DFT results

| Formula | System | Theory | Remark | Root-mean-square width of the entire electron spin resonance spectrum arising from indium, gallium and hydrogen hyperfine interactions [mT] | Second-moment width √M2 of the full In, Ga and H ESR hyperfine envelope omitting the nucleus with the largest share of M2 [mT] | Participation ratio (PR) of the spin density as a fraction of a roughly 170-atom cell |
|---|---|---|---|---|---|---|
| low-density non-crystalline InGaZnO4 (mass density 4.75 g/cm³) | interstitial H (charge 0; as H on metal; nearest metals Zn at 1.6 Å, Ga at 3.5 Å, Ga at 4.1 Å, Ga at 4.2 Å and In at 4.4 Å) | DFT (r2SCAN) | not checked against measurements; a learned potential made the glass; this form is never the stable one in HSE06 | 14.3 | 8.1 | 0.035 |